Calculated properties

At the DFT (PBEsol) level, HfZr3Nb2N6 (P3m1) (+0.5% biaxial strain in the (0001) plane) (remark: doubtful) shows a strain energy of 0.822 meV/atom.

At the SevenNet-l3i5 (machine-learned potential) level, Sr2ScTaO6 (Amm2) (+1.8% shear strain between [001] and [100]) shows a strain energy of 0.903 meV/atom and a shear stress of 1.173 GPa.

At the PET-OMat-S (machine-learned potential) level, CdZn2S3 (I-4m2) (+2% biaxial strain in the (001) plane) shows a strain energy of 3.864 meV/atom and a mean in-plane stress σ_∥ (positive = tensile) of 1.399 GPa.

At the PBE+D3(BJ)+SOC level, cubic strontium fluoride (Fm-3m) (+2% biaxial strain in the (110) plane, other dimensions held) shows a strain energy of 7.145 meV/atom and a mean in-plane stress σ_∥ (positive = tensile) of 3.346 GPa.

At the SevenNet-0 (machine-learned potential) level, MnFeCr4S8 (F-43m) (-1% uniaxial strain along [110]) (remark: not the ground state) shows a strain energy of 0.368 meV/atom and a σ (uniaxial, tension positive) of -0.646 GPa.

At the MACE-MPA-0 (machine-learned potential) level, PtPdGeSi (Pmc21) (-0.8% uniaxial strain along [001]) shows a strain energy of 0.456 meV/atom and a σ (uniaxial, tension positive) of -1.168 GPa.

At the DFT (PBEsol) level, alpha-GeTe (R3m) (-2.4% biaxial strain in the (0001) plane, other dimensions held) shows a strain energy of 13.02 meV/atom and a mean in-plane stress σ_∥ (positive = tensile) of -3.411 GPa.

At the DFT (PBE) level, HfZr2TiO8 (Pm) (-1.5% biaxial strain in the (010) plane, other dimensions held) shows a strain energy of 6.793 meV/atom and a mean in-plane stress σ_∥ (positive = tensile) of -6.127 GPa.

According to DFT (PBE), IrCo3 (Cmc21) (+1.6% biaxial strain in the (001) plane, other dimensions held) (remark: doubtful) has a strain energy of 9.028 meV/atom.

According to DFT (PBEsol), CuPt-ordered In2PAs (+2% biaxial strain in the (0001) plane, other dimensions held) has a strain energy of 8.421 meV/atom and a mean in-plane stress σ_∥ (positive = tensile) of 2.692 GPa.

According to PET-MAD-S 1.6 (machine-learned potential), a two-dimensional (2D) nanosheet of Sb2SeTe2 (+2.4% biaxial strain in its plane) has a strain energy of 7.818 meV/atom and a mean in-plane 2D stress (positive = tensile) of 1.607 N/m.

At the DFT-LDA level, La2NiZnO6 (R-3) (-1.5% uniaxial strain along [0001]) shows a strain energy of 1.852 meV/atom and a σ (uniaxial, tension positive) of -3.576 GPa.

According to SevenNet-l3i5 (machine-learned potential), PtAgCuAl (Pmmm) (+1.6% uniaxial strain along [010], other dimensions held) has a strain energy of 2.454 meV/atom and a σ (uniaxial, tension positive) of 3.284 GPa.

According to EAM (force field), Ta2W3 (Fmmm) (+2.4% biaxial strain in the (010) plane, other dimensions held) has a strain energy of 32.65 meV/atom and a mean in-plane stress σ_∥ (positive = tensile) of 12.35 GPa.

At the DFT (PBEsol) level, Cr3Si-type Nb3Sb (+1.6% uniaxial strain along [001]) shows a strain energy of 3.769 meV/atom and a σ (uniaxial, tension positive) of 4.422 GPa.

According to rev-vdW-DF2, Ge4S2SeTe (Pm) (+2% uniaxial strain along [100]) has a strain energy of 0.564 meV/atom and a σ (uniaxial, tension positive) of 0.373 GPa.